DFT results

Compound & Space group & System & Theory & Lattice constant a [Å] & Lattice constant c [Å] & Density [g/cm³] & Mean distance to the nearest neighbour [Å] \\
\hline
trigonal MnIr$_3$Al$_2$ & P$\bar{3}$m1 & moments aligned in the same direction & PBEsol & 4.233 & 5.189 & 14.14 & 2.582 \\